Simulation summary

- Mg2Pt5Zr in I4/mmm, tetragonal: DFT-r2SCAN resistivity–mean free path product along the worst axis 18.6 ×10⁻¹⁶ Ω m²